Calculated properties

In$_{2}$Ga$_{3}$AlP$_{6}$ in P3m1; r2SCAN; formation enthalpy -0.47 eV per atom
Cu$_{2}$PS$_{4}$ in I$\bar{4}$2m; PBEsol; formation enthalpy -0.29 eV per atom
Ca$_{2}$AsP$_{7}$ in P1; PBEsol; formation enthalpy -0.47 eV per atom
Ca$_{2}$GaIO$_{6}$ in R3; HSE06; formation enthalpy -1.78 eV per atom